formula  system  functional  remark  result
bare W(110)  reaction C8H18O3P* → C8H18O2P* + O* at a full inhibitor layer of octylphosphonic acid (bound by OctPO3H2 → PC8H18O3* + ½ H2; 5.4 per nm²), 1.48 nm² cell  transition-state theory on rev-vdW-DF2//r2SCAN+rVV10  r2SCAN+rVV10 missed its lab check on layers' densities and losses; an unconfirmed saddle; the saddle covers only part of the step; with estimated vibrations  Arrhenius activation energy of the forward reaction (250 °C) 0.93 eV; log10 of the rate constant of the forward reaction in s⁻¹ (250 °C) 4.6; log10 of the forward rate per site in s⁻¹, ignoring the reverse reaction (250 °C) 4.6
bare Cu(111)  reaction C5H9O2* → C5H9O* + O* at a full inhibitor layer of pivalic acid (bound by tBuCOOH → C5H9O2* + ½ H2; 3.4 per nm²), 1.48 nm² cell  transition-state theory on r2SCAN+rVV10  this method missed its lab check on layers' densities and losses; with estimated vibrations  Arrhenius activation energy of the forward reaction (250 °C) 1.71 eV; log10 of the prefactor of the forward reaction in s⁻¹ (250 °C) 13.1; log10 of the rate constant of the forward reaction in s⁻¹ (250 °C) -3.4; log10 of the forward rate per site in s⁻¹, ignoring the reverse reaction (250 °C) -3.4